First-principles data

1. parallel-stacked bilayer BN (Ab Bc registry), biaxially strained by -1%, stacking written from the bottom layer up, anion sites capitalized: HSE06 on r2SCAN+rVV10 geometries (remark: not checked against measurements; the conduction edge is a shallow state that may depend on the vacuum's width) vacuum-aligned CBM at the Gamma point (top-side vacuum reference) -0.751 eV, fraction of the CBM probability density in layer 1 from the bottom 43 %, fraction of the CBM probability density in layer 2 from the bottom 57 %
2. 5-layer stack of WSe2 in AbA CaC BcB CaC AcA stacking, site order: bottom to top, uppercase = anion: rev-vdW-DF2 with spin-orbit coupling (remark: not checked against measurements) E_CBM at wave vector 0.56 × ΓK w.r.t. the vacuum above the top surface -4.139 eV, fraction of the CBM probability density in layer 1 from the bottom 6 %, fraction of the CBM probability density in layer 2 from the bottom 23 %, fraction of the CBM probability density in layer 3 from the bottom 43 %, fraction of the CBM probability density in layer 4 from the bottom 24 %, fraction of the CBM probability density in layer 5 from the bottom 4 %
3. 5-ML WS2 with AbA/CaC/AcA/CaC/AbA interlayer registry, site order: bottom to top, uppercase = anion: r2SCAN+rVV10 (remark: not checked against measurements) E_CBM at wave vector 0.53 × ΓK w.r.t. the vacuum above the top surface -4.140 eV, fraction of the CBM probability density in layer 1 from the bottom 5 %, fraction of the CBM probability density in layer 2 from the bottom 25 %, fraction of the CBM probability density in layer 3 from the bottom 38 %, fraction of the CBM probability density in layer 4 from the bottom 25 %, fraction of the CBM probability density in layer 5 from the bottom 5 %
4. 5-layer stack of MoS2 in AbA BcB CaC AcA CbC stacking, site order: bottom to top, uppercase = anion: rev-vdW-DF2 with spin-orbit coupling (remark: not checked against measurements) E_CBM at wave vector 0.53 × ΓK w.r.t. the vacuum above the top surface -4.697 eV, fraction of the CBM probability density in layer 1 from the bottom 28 %, fraction of the CBM probability density in layer 2 from the bottom 37 %, fraction of the CBM probability density in layer 3 from the bottom 24 %, fraction of the CBM probability density in layer 4 from the bottom 10 %, fraction of the CBM probability density in layer 5 from the bottom 2 %